DFT results

When a hydroxyl's O at interstitial H (charge +1) in a-InGaZnO4 (low density, 4.75 g/cc) is calculated with LAK on r2SCAN geometries (remark: such values missed their lab check; a learned potential made the glass; some sites aren't minima in HSE06; some sites include a lasting rearrangement of the glass), the average absolute ¹⁷O quadrupole coupling constant C_Q for 33 sites is 6.01 MHz, the unsigned ¹⁷O QCC (C_Q), min. over 33 sites is 3.58 MHz, the largest absolute ¹⁷O NQCC (C_Q) of 33 oxygen sites is 7.49 MHz and the site-to-site variation in the absolute ¹⁷O quadrupole coupling constant C_Q (1σ, 33 sites) is 1.00 MHz. When the O atom (of those within 4 Å) whose 1s level changes most at an O vacancy (charge 0) in a-In-Zn-O (cation ratio In:Zn = 1:5) is calculated with HSE06 on r2SCAN geometries (remark: such values missed their lab check; a learned potential made the glass; some sites may ionize in a larger cell; some sites include a lasting rearrangement of the glass), the average absolute ¹⁷O quadrupole coupling constant C_Q for 24 sites is 2.51 MHz, the unsigned ¹⁷O QCC (C_Q), min. over 24 sites is 0.86 MHz, the largest absolute ¹⁷O NQCC (C_Q) of 24 oxygen sites is 4.46 MHz, the site-to-site variation in the absolute ¹⁷O quadrupole coupling constant C_Q (1σ, 24 sites) is 1.13 MHz, the mean abs(C_Q) of ¹⁷O bonded to 1 In and 3 Zn (9 sites) is 2.34 MHz and the magnitude of the ¹⁷O quadrupole coupling constant C_Q (e²qQ/h), mean of 8 sites bonded to 4 Zn is 2.42 MHz. When a hydroxyl's O at interstitial H (charge -1; with two electrons trapped on metals) in a-Ga-Zn-O (cation ratio Ga:Zn = 5:1) is calculated with HSE06 on r2SCAN geometries (remark: such values missed their lab check; a learned potential made the glass; some sites may ionize in a larger cell; some sites aren't minima in HSE06; most sites include a lasting rearrangement of the glass), the mean abs(C_Q) of ¹⁷O bonded to 1 Ga and 1 Zn (7 sites) is 7.15 MHz. When a hydroxyl's O at interstitial H (charge -1; with two electrons trapped on metals) in amorphous indium gallium zinc oxide with an atomic ratio of In:Ga:Zn = 1:1:4 is calculated with LAK on r2SCAN geometries (remark: such values missed their lab check; a learned potential made the glass; most sites may ionize in a larger cell; some sites aren't minima in HSE06; some sites include a lasting rearrangement of the glass; most sites are probably less stable than at charge +1), the mean abs(C_Q) of ¹⁷O bonded to 1 In and 2 Zn (4 sites) is 5.49 MHz and the magnitude of the ¹⁷O quadrupole coupling constant C_Q (e²qQ/h), mean of 7 sites bonded to 3 Zn is 5.14 MHz.